Simulation summary

crystal, space group, case, functional, result
MgFeRhPt, F-43m, "neutral Mg-on-Fe antisite, 32-atom cell", r²SCAN, DOS within ~0.4 eV of E_F 0.562 states/eV per atom; DOS spin polarization near E_F -56.23 %; cell spin magnetic moment 31.08 Bohr magnetons; largest on-site spin moment 3.528 Bohr magnetons
Hf8C5N3, R-3m, -, r²SCAN, DOS within ~0.4 eV of E_F 0.192 states/eV per atom
triclinic Al7Ni2Co5, "P-1, No. 2", "neutral aluminum on the cobalt site (Al_Co) (site 1 of 3), cell size N_atoms = 28", HSEsol, DOS within ~0.4 eV of E_F 0.212 states/eV per atom; DOS spin polarization near E_F 9.07 %; cell spin magnetic moment 8.704 Bohr magnetons; largest on-site spin moment 1.248 Bohr magnetons
L12 PtNi3, Pm-3m, "Nb substituting for Pt, 1 in 8", r²SCAN+rVV10, DOS within ~0.4 eV of E_F 1.116 states/eV per atom; DOS spin polarization near E_F -61.10 %; cell spin magnetic moment 17.95 Bohr magnetons; largest on-site spin moment 0.808 Bohr magnetons
tetragonal Pt6CrHf, "P4/mmm, No. 123", "yttrium dopant on a hafnium site (Y_Hf), 1 out of 4", HSE06, DOS within ~0.4 eV of E_F 0.542 states/eV per atom; DOS spin polarization near E_F 10.37 %; cell spin magnetic moment 14.4 Bohr magnetons; largest on-site spin moment 3.522 Bohr magnetons
cubic Bi4GaIn3, "P-43m, No. 215", "silicon dopant on a gallium site (Si_Ga), 1 out of 4", PBEsol, DOS within ~0.4 eV of E_F 0.520 states/eV per atom
NbMo3As6, Cm, "neutral Nb-on-Mo antisite (next to 6 As, 3 Mo and 2 Nb), 30-atom cell", PBEsol, DOS within ~0.4 eV of E_F 0.423 states/eV per atom
rhombohedral Al2ZnPdSc4, "R-3m, No. 166", "neutral zinc on the scandium site (Zn_Sc) (next to 4 Al, 1 Pd and 3 Zn), cell size N_atoms = 32", HSE06, DOS within ~0.4 eV of E_F 0.436 states/eV per atom
NiAs-type AlAs, P63/mmc, "Ge substituting for Al, 1 in 24", r²SCAN-L, DOS within ~0.4 eV of E_F 0.233 states/eV per atom
hexagonal Sc3Sb2Te, "P63/mmc, No. 194", -, r²SCAN+SOC, DOS within ~0.4 eV of E_F 0.407 states/eV per atom
Ru2Ni6InSi15, Cm, -, HSE06, DOS within ~0.4 eV of E_F 0.190 states/eV per atom
SrAuZn11, P-1, "neutral Zn vacancy (next to 1 Au, 1 Sr and 12 Zn), 26-atom cell", SG4, DOS within ~0.4 eV of E_F 0.339 states/eV per atom
tetragonal InZnSc6, "P4/mmm, No. 123", "neutral indium-site vacancy (V_In), cell size N_atoms = 32", PBEsol, DOS within ~0.4 eV of E_F 1.498 states/eV per atom
PdNi2Se2, C2/m, -, PBEsol, DOS within ~0.4 eV of E_F 0.749 states/eV per atom
rhombohedral CuCo4Ti3, "R-3m, No. 166", "neutral copper on the titanium site (Cu_Ti) (8-fold site), cell size N_atoms = 32", PBEsol, DOS within ~0.4 eV of E_F 0.648 states/eV per atom
orthorhombic GaIr8Nb2Y4Si5, "Cmm2, No. 35", distant dopant pair, PBEsol, DOS within ~0.4 eV of E_F 0.559 states/eV per atom; E_int of the pair (< 0 for attraction) 0.060 eV
trigonal Al2Zr3HfC2, "P3m1, No. 156", "neutral interstitial carbon (C_i), cell size N_atoms = 32", HSE06, DOS within ~0.4 eV of E_F 0.343 states/eV per atom
tetragonal Pt8V, "I4/mmm, No. 139", "germanium dopant on a platinum site (Ge_Pt) (next to 10 Pt and 2 V), 1 out of 24", PBEsol, DOS within ~0.4 eV of E_F 0.943 states/eV per atom
monoclinic Zr3Hf4C2N5, "Cm, No. 8", "sulfur dopant on a carbon site (S_C) (next to 3 Hf and 3 Zr), 1 out of 6", r²SCAN+D3(BJ), DOS within ~0.4 eV of E_F 0.282 states/eV per atom
monoclinic Zr7HfN8, "C2/m, No. 12", -, PBEsol, DOS within ~0.4 eV of E_F 0.327 states/eV per atom
Sc5Co2Te, Fmmm, "neutral Sc-on-Co antisite, 32-atom cell", HSE06, DOS within ~0.4 eV of E_F 0.571 states/eV per atom
Mo2Ru3Co3, P-6m2, -, AM05, DOS within ~0.4 eV of E_F 0.984 states/eV per atom
hexagonal V5P3N, "P63/mcm, No. 193", "neutral vanadium-site vacancy (v_V) (8-fold site), cell size N_atoms = 36", r²SCAN, DOS within ~0.4 eV of E_F 0.754 states/eV per atom
tetragonal AlCu2Y3, "P4/mmm, No. 123", "neutral yttrium-site vacancy (V_Y) (14-fold site), cell size N_atoms = 24", r²SCAN, DOS within ~0.4 eV of E_F 0.620 states/eV per atom